Simulation summary

According to DFT-r2SCAN, tetragonal Mo$_3$Si$_4$ (I4/mmm) has an average volume per atom of 13.7 A^3/atom. At the r2SCAN+rVV10 level, monoclinic MoAl$_{31}$Bi$_{16}$P$_{16}$ (C2) shows a ρ$_{calc}$ of 4.88 g/cm^3, an E$_{compound}$ − E$_{competing}$ phases of 135 meV per atom and a cohesive energy E$_c$ of 3.68 eV/atom. According to RPBE, a tetragonal ZrNi$_2$B$_2$(112) slab (I4/mmm) has an E$_{ads}$(H) from RPBE of -0.60 eV, an E$_{ads}$(N) from RPBE of -1.01 eV and a RPBE adsorption energy of H relative to that of N of 0.41 eV. At the r2SCAN+rVV10 level, the (11-20) surface of Ge3TeSe2 (P3m1) (remark: a learned potential puts a cut that couldn't be used 0.06 J/m² lower) shows a semilocal EA of 4.14 eV and a semilocal ionization energy of 4.72 eV. According to a hydrogen-like model (on r2SCAN's band mass), interstitial Ag in wurtzite ZnO (P63mc) (remark: a hydrogen-like estimate) has a DD-RSH-CAM donor transition level below the conduction band minimum of 0.03 eV. According to a learned potential, on slabs that it relaxed and DFT didn't, InNbO4 (P2/c) has a mean surface energy γ of the equilibrium morphology (slabs relaxed by ML force field, not by DFT) of 1.24 J/m2, a Wulff area fraction of the main facet family from slabs relaxed with a machine-learning potential but not with DFT of 34 %, a flatness of the Wulff polyhedron based on surface slabs relaxed only with a machine-learned force field of 1.2, an elongation of the Wulff polyhedron based on surface slabs relaxed by a machine-learned force field instead of DFT of 1.212 and a Wulff particle sphericity Ψ (surface slabs relaxed by a machine-learning force field, not DFT) of 0.91. According to DFT-r2SCAN, tetragonal V$_3$B$_2$ (P4/mbm) (species: O2) has an energy release (−ΔE) on reactive uptake of O$_2$ of 8.51 eV per molecule and a first-step gravimetric O$_2$ capacity of 11.0 %. According to DFT-r2SCAN, monoclinic DyHf$_4$N$_6$ (C2/m) has a shear modulus G of 143 GPa and an E of 350 GPa. According to DFT-r2SCAN, a neutral Zn vacancy in Zn2AlO2N (Cmc21) (Zn-rich) has a defect formation energy of 5.37 eV. At the DFT-r2SCAN level, rhombohedral HfTi$_6$Sn$_4$ (R-3m) shows a ρ$_{calc}$ of 7.33 g/cm^3, an E$_{compound}$ − E$_{competing}$ phases of 14 meV per atom, a cohesive energy E$_c$ of 4.71 eV/atom and a density of states at the Fermi level of 0.60 per eV per atom. According to G0W0 from r2SCAN (with r2SCAN's spin-orbit coupling added), tetragonal MgGa$_2$Te$_4$ (I-4) has a minimum vertical band gap from one-shot GW with spin-orbit coupling of 2.50 eV and a computed ΔE$_g$ (direct minus fundamental, SOC-corrected G0W0) of 0.18 eV. According to DFT-r2SCAN, BeSO4 (I-4) has a magnetic moment per atom of 0.00 μ_B/atom. According to DFT-r2SCAN, monoclinic BeSiAsP (Cc) has a formation energy of -0.37 eV/atom. According to r2SCAN+DMFT at 600 K with a fixed double counting, paramagnetic, tetragonal Sc$_5$ZrCo$_4$ (P4/mmm) (double counting: fixed, kelvin: 600) has a DMFT-calculated electronic gap of the paramagnet of 0.0 eV. According to the study of doping limits (r2SCAN+rVV10, against HSE06's band edges), monoclinic SnGeTe$_2$ (Pm) has a CBM energy minus n-type Fermi-level pinning energy of 0.572 eV and a p-type doping limit above the VBM of -0.74 eV. At the DFT-r2SCAN level, orthorhombic La$_2$Pd$_4$Al$_3$ (Cmce) shows a r2SCAN square-wire resistivity ρ (w = 8 nm, T = 300 K) of 154.5 μΩ·cm. At the r2SCAN+U level, monoclinic ScTi$_2$O$_5$ (Cc) shows a formation energy of -3.45 eV/atom. According to DFT-r2SCAN, the (010) surface of LuBi3Ta12O36 (Cm) (remark: perhaps lowered by a distortion) has a surface energy per unit area of 0.96 J/m2. At the r2SCAN+U level, the (001) surface of LiLa3MnO7 (P21/m) shows an ionization energy of 4.61 eV. According to the study of adsorption in HSE06 (starting from r2SCAN's structures), a tetragonal Ag$_2$BeSnTe$_4$(110) slab (I-4) (slab: large) has an energy of adsorption of CO from the Heyd–Scuseria–Ernzerhof (HSE06) functional of -0.03 eV. At the r2SCAN+U+rVV10 level, monoclinic ZrMoO$_4$ (P2/c) shows a shear modulus G of 71 GPa and an E of 192 GPa. At the DFT-r2SCAN level, tetragonal Ni$_{15}$Zn$_4$Ge (P4/mmm) shows a site magnetic moment (max.) of 0.54 μ_B, a J$_s$ of 0.34 T, a modulus of the electron spin polarization P(E$_F$) of 59 % and an energy change from FM to the most stable non-FM ordering of 12 meV per magnetic atom. According to DFT-r2SCAN, LiSc3Te4 (I4/mmm) has an average volume per atom of 25.4 A^3/atom. According to DFT-r2SCAN, carbon in an interstitial position in rhombohedral Hf$_3$N (R-3c) has a C binding energy (one added atom) of 1.53 eV, a lattice volume expansion due to a single carbon interstitial of 3.0 Å³ and a ΔM$_{tot}$ of the cell on adding one C atom of 0.00 μ_B.